Computed values

When neutral interstitial C in tetragonal InNiSc$_2$ [P4/mmm] (32-atom host supercell) is calculated with r2SCAN, the displacement d$_{max}$ of the most displaced host atom is 0.289 angstrom.
We ran r²SCAN+SOC on the (11-20) surface of Nb4GeC2Sb [P-6m2] (8.2 Å film) and found that its work function φ is 4.01 eV.
When monoclinic ZnHf$_2$Si [P2$_1$/m] is calculated with PET-MAD-S 1.6 (machine-learned potential), the incompressibility is 126 GPa.
We ran r2SCAN on cubic ordered SnTe$_{0.75}$Se$_{0.25}$ [Pm-3m] (remark: doubtful: the cell and its end members may not have kept one structure) and found that its E$_{mix}$ (ref. SnTe and SnSe, both Fm-3m) is 22.76 meV atom⁻¹.
We ran r2SCAN on the (110) surface of MnFe2PdNi2 [P4mm] (3.7 Å film) (remark: doubtful) and found that its spin polarization P close to the Fermi level is -58.33 %.
When a Hf substitutional on Zr in rhombohedral Fe$_8$Nb$_3$Zr [R3m] (site fraction 1/4) is calculated with PBEsol, the D(E) averaged from about 0.4 eV below to about 0.4 eV above E$_F$ is 1.295 states/eV per atom, the spin polarization P close to the Fermi level is -9.63 %, the total spin moment m$_s$ of the cell is 30.57 μ_B and the maximum spin magnetic moment on a single atom is 1.272 μ_B.
When a neutral O vacancy (site 5 of 8) in monoclinic Zn$_3$Cd$_2$Mg$_3$O$_8$ [Pm] (32-atom host supercell) is calculated with HSE06, the computed widest DOS gap near the Fermi level E$_F$ is 2.616 eV and the computed gap between the highest occupied and lowest unoccupied levels is 2.616 eV.
We ran rev-vdW-DF2 on monoclinic Ni$_2$TiTe$_3$ [P2$_1$/m] and found that its D(E) averaged from about 0.4 eV below to about 0.4 eV above E$_F$ is 0.805 states/eV per atom.
When orthorhombic Pd$_3$Cu$_2$O$_8$ [Imm2] is calculated with HSE06, the mean atomic volume is 11.3 Å³/atom.
When orthorhombic ordered Al$_{0.5}$Ga$_{0.5}$B$_2$ [Immm] is calculated with TPSS, the D(E) averaged from about 0.4 eV below to about 0.4 eV above E$_F$ is 0.134 states/eV per atom.
We ran LDA on a (100)-oriented surface of tetragonal Zn$_2$BaAsSb [P4/nmm] (t$_{film}$ = 9.7 Å) and found that its work function φ is 3.79 eV.
We ran HISS+SOC on a film with its surfaces parallel to the (001) planes of InAu (≈13 Å thick, In → Pd substitution at the outermost In sites) and found that its work function φ is 4.62 eV.
When a (11-20)-oriented surface of hexagonal BiCuSr [P6$_3$/mmc] (t$_{film}$ = 9.2 Å) is calculated with HSE06, the E$_{vac}$ − E$_{CBM}$ is 2.98 eV.
We ran r²SCAN+SOC on a Nb substitutional on Ga in GaV$_2$C MAX phase (site fraction 1/8) and found that its D(E) averaged from about 0.4 eV below to about 0.4 eV above E$_F$ is 0.537 states/eV per atom.
When Rb substituting for Cs in Cs2NaCeCl6 [Fm-3m] (1 in 8) is calculated with PBEsol, the a-axis length is 10.85 angstrom, the ⟨d⟩ from the doped site to its 12 NNs is 3.816 angstrom and the relative variation of the volume per atom is -0.230 %.
When a neutral Ca-on-Sb antisite defect in hexagonal CaSb [P6$_3$/mmc] (32-atom supercell, Sb-rich conditions) is calculated with r2SCAN (remark: doubtful), the formation enthalpy is 2.79 eV.